DFT results

Calculations on a (010)-oriented slab of Mg$_{5}$CdS$_{6}$ (about 11 Å thick ({110} on the underlying cubic axes), with Se for the outermost S) with HSE12s yield an electron affinity of 3.4 eV.
With r2SCAN, we obtain for the Ir$_{2}$CoZn(110) surface (P4mm) (5.7 Å film) (remark: doubtful) a work function of 5.0 eV.
Calculations on neutral V$_\text{Te}$ in CsLaTe$_{2}$ (R$\bar{3}$m) (28-atom cell) with AM05 (remark: doubtful: the moment doesn't fit the electron count, so bands are partly filled on this k-mesh) yield a net spin moment of the cell of 1.244 μB and a largest spin moment on one atom of 0.071 μB.
Calculations on Br substituting for Se (site 1 of 3) in Sc4SSe5 (C2/m) (1 in 15) with r2SCAN+SOC yield a density of states within about 0.4 eV of the Fermi level of 0.083 states/eV per atom.
Calculations on CsRbSc$_{2}$S$_{4}$ (Pm) with HISS (remark: doubtful: it includes the strain energy of another functional's geometry) yield an energy of mixing from CsScS2 and RbScS2 in the R3m structure of 5.181 meV/atom.
With r2SCAN, we obtain for Hf$_{2}$ZrTiO$_{2}$ (C2/m) a mean distance from Ti to its 3 nearest neighbours of 2.298 Å and a mean distance from Zr to its 3 nearest neighbours of 2.262 Å.
With r2SCAN, we obtain for the Ta$_{3}$Mn(110) surface (P4/mmm) (4.4 Å film) a surface energy of 2.8 J/m².
With r2SCAN, we obtain for Ba substituting for Sc in wolframite-type ScNbO4 (P2/c) (1 in 4) a net spin moment of the cell of 1 μB and a largest spin moment on one atom of 0.452 μB.
Calculations on neutral V$_\text{Rb}$ in Rb$_{2}$NiBr$_{4}$Cl$_{2}$ (I4/mmm) (36-atom cell, from the pure elements) with HSE06 (remark: doubtful: it includes the strain energy of another functional's geometry) yield a formation energy of 5.3 eV.
With r2SCAN, we obtain for neutral H$_\text{i}$ in Hf$_{4}$PdCu (P4/mmm) (54-atom cell, from the pure elements) a formation energy of -0.7 eV.
With SCAN+rVV10, we obtain for P$_\text{O}$ (site 2 of 3) in huntite (CaMg$_{3}$C$_{4}$O$_{12}$) (1 in 24) (remark: doubtful: it includes the strain energy of another functional's geometry) a substitution energy of 7.1 eV.
Calculations on N$_\text{S}$ in Pb$_{2}$SnSTe$_{2}$ (P$\bar{3}$m1) (1 in 4) with LDA yield a substitution energy of 2.8 eV.
Calculations on Mg$_{3}$Cd$_{2}$BeS$_{3}$Te$_{3}$ (Cm) with HSE06 yield a calculated band gap of 2.4 eV.
With HSE06, we obtain for WV$_{3}$SeTe$_{7}$ (Cm) a density of states within about 0.4 eV of the Fermi level of 0.170 states/eV per atom, a spin polarisation near the Fermi level of 18.53 % and a largest spin moment on one atom of 1.471 μB.
Calculations on the HfPd$_{2}$Cu(100) surface (I4/mmm) (9.8 Å film) with r2SCAN+SOC yield a work function of 4.3 eV.
With r2SCAN, we obtain for the In$_{2}$SnSe(110) surface (I$\bar{4}$2d) (6.7 Å film) a mean distance to the nearest neighbour of 2.754 Å, a distance between the film's outermost nuclei of 6.078 Å and a shortest distance between two atoms of 2.690 Å.